DFT results

| Crystal | Space group | System | Theory | Remark | Result |
|---|---|---|---|---|---|
| Mn$_2$CoGe (manganese cobalt germanide) | F$\bar{4}$3m | Re incorporated on the Ge sublattice (ReGe), 1 in every 8 substituted | r²SCAN+rVV10 | doubtful | DOS within ~0.4 eV of E$_F$ 0.545 states/eV per atom; spin polarization ratio near the Fermi energy -24.69 %; net spin magnetic moment per cell 63.78 μ_B; highest spin moment of any atom 3.701 μ_B |
| 2H-NbS2 | P63/mmc | - | DFT-r2SCAN | - | DOS within ~0.4 eV of E$_F$ 0.686 states/eV per atom |
| Hf$_3$Pd$_4$ intermetallic | R$\bar{3}$ | Nb incorporated on the Hf sublattice (NbHf), 1 in every 12 substituted | DFT-PBEsol | - | DOS within ~0.4 eV of E$_F$ 0.698 states/eV per atom |
| NiCu$_5$Al$_4$ intermetallic | Cm | neutral Al antisite on the Cu site (AlCu) (next to 6 Al, 4 Cu and 2 Ni), 30-atom supercell | DFT (LDA) | - | DOS within ~0.4 eV of E$_F$ 0.286 states/eV per atom |
| Nb$_5$CuO$_6$ (niobium copper oxide) | P4/mmm | distant dopant pair | DFT-HSE06 | - | DOS within ~0.4 eV of E$_F$ 0.198 states/eV per atom |
| Ti$_5$Mo$_2$C$_7$ (titanium molybdenum carbide) | R$\bar{3}$m | Si incorporated on the C sublattice (SiC) (site 4 of 4), 14.3% Si-doped | vdW-DF3-opt1 | - | DOS within ~0.4 eV of E$_F$ 0.427 states/eV per atom |
| Ba$_3$ScPb$_2$O$_9$ (barium scandium lead oxide) | P$\bar{3}$m1 | Cd incorporated on the Pb sublattice (CdPb), 1 in every 4 substituted | MS0 | - | DOS within ~0.4 eV of E$_F$ 0.640 states/eV per atom |
| Ti3Al | I4/mmm | neutral Ti vacancy (site 1 of 2), 36-atom cell | DFT-HSE06 | - | DOS within ~0.4 eV of E$_F$ 0.729 states/eV per atom |